We ran r²SCAN on an O atom (bonded to 3 In and 1 Ga at 1.98 to 2.26 Å) in In-Ga-O in the amorphous phase (In:Ga at. ratio 3:1) (defect-free, quenched sample 4) (remark: such values missed their lab check; a learned potential made the glass) and found that its C_Q(¹⁷O) is 2.14 MHz and its asymmetry parameter η of the electric field gradient tensor is 0.59.